Computed values

Sr2LaPd9 [P63/mmc] | r2SCAN | real part of the dielectric function at 633 nm: -1.9 | dielectric loss factor ε″ at 633 nm wavelength: 21
Rh3BSb [P-1] | r2SCAN | real part of the dielectric function at 633 nm: 0.22 | dielectric loss factor ε″ at 633 nm wavelength: 22